HSE06 hybrid DFT predicts that cubic AgNiSc2 in Fm-3m, No. 225 has a computed E_gap of 0.00 eV.
DFT-LDA gives monoclinic GaLaSe2 in P21, No. 4 (under biaxial strain of +2% in the (001) plane) an average volume per atom of 24.0 Å³ per atom.
DFT (PBEsol) gives cubic RuMnHf2 in Fm-3m, No. 225 a Debye temperature from elastic constants of 332.8 K.
PET-OMat-S (machine-learned potential) gives monoclinic GaInSe3 in Cc, No. 9 an average volume per atom of 28.9 Å³ per atom.
DFT (PBEsol) gives tetragonal AlAg2BS4 in I-4, No. 82 (under biaxial strain of +1.5% in the (001) plane) a static k value of 9.3.
HSE06 hybrid DFT gives monoclinic Zn2Cd3Se3STe in Cm, No. 8 a ρ of 5.348 g/cm3, a mean NN distance of 2.518 Å, an a of 22.16 Å, a unit-cell parameter b of 4.226 Å, a c lattice constant of 5.950 Å and a lattice angle β of the conventional cell of 105.5 degrees.
DFT (PBEsol) gives trigonal VNb2Zr2N5 in P3m1, No. 156 (using the Ta2Nb2VN5 cell parameters) an electron-phonon resistivity at 300 K of 26.3 micro-ohm cm.
DFT (PBEsol) predicts that SrPbSn2O6 in R3 (+1.6% uniaxial strain along [0001], other dimensions held) (remark: without LO-TO splitting) has a highest-frequency Γ mode without LO–TO splitting of 579 cm^-1.